Computed values

an O vacancy with added F near the interface of amorphous SiO2 on amorphous InGaZnO4 (model 2), 1.7 Å into the amorphous SiO2 from interface 1; r2SCAN (remark: one site in one model; a nearby site is lower; a lower state of another sort isn't counted; includes a wider rearrangement of the stack; not checked against measurements); Eb(F) at constant q = +1 (vs. free F atom, Eb > 0 means bound) 6.67 eV
extra F atom at the dangling bond of a Si atom bound to three C atoms in the vicinity of the SiO₂/4H-SiC(11̄00) interface, 0.4 Å into the 4H-SiC from interface 2; HISS (remark: one site in one model; the site was built around H, so may be tight; a lower structure may be missing; not checked against measurements); F binding energy Eb (vs. free atom, positive = bound, EF at the 4H-SiC VBM) 3.59 eV; fluorine binding energy referenced to the isolated atom (Fermi energy at the center of the 4H-SiC bandgap, positive if favorable) 5.42 eV; energy released on binding a free F atom with the Fermi level at the bottom of the 4H-SiC conduction band 6.05 eV
missing O atom with F added, near the boundary of amorphous HfO₂ on amorphous InGaZn₄O₇, 1.8 Å deep in a-HfO₂, measured from interface 1; HSE06 (remark: one site in one model; the defect moves or rebonds away from this site; a lower structure may be missing; not checked against measurements); energy required to remove the F atom to a free atom, with the Fermi level at the VBM of amorphous InGaZn₄O₇ 1.48 eV; binding energy of F relative to a free F atom (positive if bound), Fermi level at midgap of amorphous InGaZn₄O₇ 2.72 eV; energy released on binding a free F atom, with the Fermi level at the conduction-band minimum of amorphous InGaZn₄O₇ 3.95 eV
missing O atom with F added, near the boundary of amorphous HfO₂ on amorphous InGa₃Zn₂O₈, 2.5 Å deep in a-InGa₃Zn₂O₈, measured from interface 1; HSE06 (remark: one site in one model; not checked against measurements); Eb(F) at constant q = +1 (vs. free F atom, Eb > 0 means bound) 5.38 eV; energy released on binding a free F atom, with the Fermi level at the conduction-band minimum of amorphous InGa₃Zn₂O₈ 4.84 eV
a Si dangling bond (backed by two O and one Ge) with added F near the interface of SiO2 on Ge(001), 1.1 Å into the amorphous SiO2 from interface 2; HSE06 (remark: one site in one model; the site was built around H, so may be tight; a lower structure may be missing; not checked against measurements); binding energy relative to an isolated F atom with the Fermi level at the Ge valence band maximum (positive = bound) 5.20 eV; fluorine binding energy referenced to the free atom for a Fermi level in the middle of the germanium band gap (positive when bound) 5.54 eV; BE relative to gas-phase atomic F (EC − EF = 0 in Ge, positive = favorable binding) 5.87 eV
a Si dangling bond (backed by one Ge, one O and one Si) with added F near the interface of HfO2/SiO2 on Si0.5Ge0.5(001) strained to Si, 0.6 Å into the Si0.5Ge0.5 from interface 1, the upper (001) face of Si0.5Ge0.5 against SiO2; r2SCAN (remark: one site in one model; the site was built around H, so may be tight; a lower structure may be missing; not checked against measurements); Eb(F) at constant q = 0 (vs. free F atom, Eb > 0 means bound) 6.15 eV; binding energy relative to an isolated F atom (positive if bound) with the Fermi level at the valence band maximum of Si₀.₅Ge₀.₅ 6.15 eV; Eb vs. free F atom (EF = Ev + Eg/2 in Si₀.₅Ge₀.₅, > 0 if bound) 6.15 eV; binding energy relative to an isolated F atom with the Fermi level at the conduction band minimum of Si₀.₅Ge₀.₅ (positive = bound) 6.15 eV
missing O atom with F added, near the boundary of amorphous Al₂O₃ on amorphous InGaZnO₄, 6.6 Å deep in a-InGaZnO₄, measured from interface 2; HISS (remark: one site in one model; a lower structure may be missing; not checked against measurements); energy required to remove the F atom to a free atom, with the Fermi level at the VBM of amorphous InGaZnO₄ 1.98 eV; binding energy of F relative to a free F atom (positive if bound), Fermi level at midgap of amorphous InGaZnO₄ 3.76 eV
Si dangling bond (backed by two Si and one O) with added F near the interface of HfO2/SiO2 on Si(001), 0.5 Å above the lower Si(001)/SiO₂ interface, in the Si, interface 4; HISS (remark: one site in one model; the site was built around H, so may be tight; a lower structure may be missing; not checked against measurements); Eb(F) at constant q = 0 (vs. free F atom, Eb > 0 means bound) 6.35 eV; binding energy relative to an isolated F atom with the Fermi level at the Si valence band maximum (positive = bound) 6.00 eV; fluorine binding energy referenced to the free atom for a Fermi level in the middle of the silicon band gap (positive when bound) 6.35 eV; BE relative to gas-phase atomic F (EC − EF = 0 in Si, positive = favorable binding) 6.35 eV